Simulation summary

Task: estimate the ωB97M-V//ωB97X-D3(BJ) result for the gas-phase dissociative electron attachment e⁻ + In(allyl)Me → In(allyl)⁻ + CH3 (remark: not checked against measurements).
Answer: thermochemical threshold at 0 K 0.71 eV

Q: What does ωB97M-V//ωB97X-D3(BJ) give for the gas-phase dissociative ionization e⁻ + W(NtBu)2 → W(NtBu) + NtBu⁺ (rearranged) + 2 e⁻ (remark: not checked against measurements; spin-contaminated)?
A: The thermochemical threshold at 0 K is 11.20 eV.

Q: What does CCSD(T)//ωB97X-D3(BJ) give for the process AuCl(PH3)(g) + e⁻ → Au(PH3)(g) + Cl⁺(g) + 2e⁻ (remark: not checked against measurements)?
A: The thermochemical threshold at 0 K is 17.32 eV.

Q: What does CCSD(T)//ωB97X-D3(BJ) give for the gas-phase DI channel e⁻ + InCl2(PH3) → 2e⁻ + InCl(PH3)⁺ + Cl (remark: not checked against measurements)?
A: The thermochemical threshold at 0 K is 10.40 eV.

Q: What does PBE0-D3(BJ)//ωB97X-D3(BJ) give for the gas-phase dissociative ionization e⁻ + SbHCl → SbH⁺ + Cl + 2 e⁻ (remark: not checked against measurements)?
A: The thermochemical threshold at 0 K is 11.88 eV.

Q: What does B2GP-PLYP-D3(BJ)//ωB97X-D3(BJ) give for dissociative electron ionisation of an isolated SiCl(OH)2 molecule into SiCl(OH)⁺, neutral OH and 2 outgoing electrons (remark: not checked against measurements)?
A: The thermochemical threshold at 0 K is 12.76 eV.

Task: estimate the B2GP-PLYP-D3(BJ)//ωB97X-D3(BJ) result for the gas-phase dissociative electron attachment e⁻ + Ru(allyl)Cl(CO)3 → Ru(allyl)Cl(CO)2⁻ + CO (remark: not checked against measurements).
Answer: thermochemical threshold at 0 K -0.41 eV

Task: estimate the B2GP-PLYP-D3(BJ)//ωB97X-D3(BJ) result for the gas-phase dissociative ionization e⁻ + Hf(MeCp)Me(OMe) → Hf(MeCp)Me + OCH3⁺ (rearranged) + 2 e⁻ (remark: not checked against measurements).
Answer: thermochemical threshold at 0 K 12.56 eV

Task: estimate the ωB97M-V//ωB97X-D3(BJ) result for the gas-phase ion-pair formation e⁻ + PH2Ph → PH2⁻ + Ph⁺ + e⁻ (remark: not checked against measurements).
Answer: thermochemical threshold at 0 K 10.39 eV

Task: estimate the CCSD(T)//ωB97X-D3(BJ) result for the gas-phase ion-pair formation e⁻ + Sn(O)H → SnH⁺ + O⁻ + e⁻ (remark: not checked against measurements).
Answer: thermochemical threshold at 0 K 9.47 eV

Task: estimate the CCSD(T)//ωB97X-D3(BJ) result for the gas-phase DI channel e⁻ + ZrHF3 → 2e⁻ + ZrHF2⁺ + F (remark: not checked against measurements).
Answer: thermochemical threshold at 0 K 14.60 eV

Task: estimate the ωB97M-V//ωB97X-D3(BJ) result for the gas-phase dissociative electron attachment e⁻ + GaMe3(NCMe) → GaMe2(NCMe) + CH3⁻ (NCMe: acetonitrile) (remark: not checked against measurements).
Answer: thermochemical threshold at 0 K 3.27 eV

Q: What does B2GP-PLYP-D3(BJ)//ωB97X-D3(BJ) give for the gas-phase dissociative electron attachment e⁻ + CHFClBr → CHFCl + Br⁻ (remark: not checked against measurements)?
A: The thermochemical threshold at 0 K is -0.58 eV.

Q: What does PBE0-D3(BJ)//ωB97X-D3(BJ) give for the gas-phase dissociative ionization e⁻ + TaF4(NHtBu) → TaF3(NHtBu)⁺ + F + 2 e⁻ (remark: not checked against measurements)?
A: The thermochemical threshold at 0 K is 12.22 eV.

Task: estimate the B2GP-PLYP-D3(BJ)//ωB97X-D3(BJ) result for the gas-phase dissociative ionization e⁻ + TiCl3(OEt) → TiCl2(OEt) + Cl⁺ + 2 e⁻ (remark: not checked against measurements).
Answer: thermochemical threshold at 0 K 17.05 eV

Q: What does ωB97M-V//ωB97X-D3(BJ) give for the gas-phase ion-pair formation e⁻ + TaF5(OH2) → TaF4(OH2)⁺ + F⁻ + e⁻ (remark: not checked against measurements)?
A: The thermochemical threshold at 0 K is 9.52 eV.